DFT results

Co9TaTi2 (P4/mmm) / GGA-PBEsol / a 3.559 Å / lattice constant c 10.64 Å
Sn4Se5S3 (Cm), sheet, 1 layer thick / HSE06@PBE (remark: doubtful) / CBM depth below vacuum 5.2 eV